Calculated properties

FeSr2H6 (Fm-3m); r²SCAN+rVV10; formation enthalpy -0.60 eV atom⁻¹
BaNb2O6 (P-31m); rev-vdW-DF2; net magnetic moment μ 0.00 μB per atom
AgSrAsO4 (Cmcm); HSE06; calculated smallest direct gap 4.13 eV; theoretical density 5.17 g cm⁻³; energy above the convex hull of competing phases 10 meV per atom
In2Li (P-3m1); r2SCAN; electron-phonon resistivity at 300 K 15.7 μΩ·cm
Co2ReNb3 (P4/mmm); r2SCAN; average volume per atom 15.2 Å3/atom
Ge2S5H2 (Fdd2); r²SCAN+rVV10; pressure derivative of the average refractive index (dn/dP) 55.50 10⁻³ per GPa; largest stress-optical coefficient 30.25 per TPa; maximum acousto-optic figure of merit M2 for longitudinal waves 73.7 10⁻¹⁵ s³/kg; largest Brillouin scattering figure of merit n⁷p²/ρv 1426.6 10⁻⁹ m² s/kg
CdTl2GeTe4 (I-42m); r²SCAN+rVV10; formation enthalpy -0.33 eV atom⁻¹
CaKSb (P4/nmm); r²SCAN+rVV10; pressure derivative of the average refractive index (dn/dP) -0.11 10⁻³ per GPa; largest stress-optical coefficient 27.76 per TPa; maximum acousto-optic figure of merit M2 for longitudinal waves 7.90 10⁻¹⁵ s³/kg; largest Brillouin scattering figure of merit n⁷p²/ρv 79.0 10⁻⁹ m² s/kg